Calculated properties

crystal & case & method & remark & result \\
\hline
a-Ga-Zn-O (cation ratio Ga:Zn = 1:5) & O vacancy holding one H (charge 0; as H on metal; the missing O was bonded to 1 Ga and 3 Zn; nearest metals Zn at 1.6 Å, Ga at 1.9 Å, Zn at 2.3 Å, Zn at 2.3 Å and Ga at 3.2 Å) & HSE06 hybrid DFT & not checked against measurements; a learned potential made the glass; it may ionize in a larger cell & energy with respect to the mean of the two adjacent charge states (positive means this state is never stable) 0.63 eV \\
a-In-Zn-O (cation ratio In:Zn = 1:1) & interstitial H (charge 0; as H on metal; nearest metals Zn at 1.6 Å, Zn at 1.9 Å, In at 2.4 Å, Zn at 3.1 Å and Zn at 3.2 Å) & HSE06 hybrid DFT & not checked against measurements; a learned potential made the glass; the structure isn't a minimum in HSE06 & E(q) − ½[E(q−1) + E(q+1)], positive when this form is never stable, hydride only at -1 2.39 eV \\
low-density amorphous InGaZnO$_{4}$ (5.53 g/cm³) & O vacancy with one H 2.4 Å away (charge 0; as H on metal; the missing O was bonded to 2 In and 1 Zn; the metals nearest to the vacant site are In at 1.9 Å, In at 2.3 Å, Zn at 2.4 Å, In at 3.2 Å and Zn at 3.3 Å) & HSE06 hybrid DFT & not checked against measurements; a learned potential made the glass & energy with respect to the mean of the two adjacent charge states (positive means this state is never stable) 0.51 eV \\
a-In-Ga-O (cation ratio In:Ga = 1:2) & interstitial H (charge 0; as H on metal; nearest metals Ga at 2.0 Å, Ga at 2.7 Å, Ga at 2.8 Å, Ga at 3.0 Å and Ga at 3.1 Å) & HSE06 hybrid DFT & not checked against measurements; a learned potential made the glass & E(q) − ½[E(q−1) + E(q+1)], positive when this form is never stable, hydride only at -1 2.00 eV \\
amorphous In-Ga-Zn oxide (In:Ga:Zn = 5:1:6) & O vacancy holding one H (charge 0; as H on metal; the missing O was bonded to 1 In, 1 Ga and 1 Zn; nearest metals Ga at 2.0 Å, In at 2.1 Å, Zn at 2.5 Å, Zn at 3.3 Å and Zn at 3.7 Å) & HSE06 hybrid DFT & not checked against measurements; a learned potential made the glass; a separate and much higher structure than the next lower charge's; it may ionize in a larger cell & energy with respect to the mean of the two adjacent charge states (positive means this state is never stable) 2.46 eV \\